With HSE06, we obtain for a pair made of substitutional Ta on the Hf site and substitutional Si on the Hf site (TaHf–SiHf) in ordered Hf₀.₅Zr₀.₅O₂ (Pc) (polar orthorhombic phase, Hf and Zr in alternate (001) planes, charge 0, spin 1/2, about C1 symmetry, nucleus: Ta with 7 O at 1.95 to 2.39 Å, part of the defect and with the most spin) (remark: transition-metal guests' couplings missed their lab check; this charge is never the stable one; much of the isotropic part may be the PAW potential's error; the PAW potential made test molecules' isotropic parts too large; the orbital term is left out, and may be large; the isotropic part lacks core polarization; in a test radical the isotropic part was over 25% off the all-electron value) a tantalum-181 hyperfine A-tensor principal value closest to zero of -376 MHz, a tantalum-181 hyperfine A-tensor principal value of intermediate magnitude of -419 MHz and a largest-magnitude principal value of A(¹⁸¹Ta) of -620 MHz.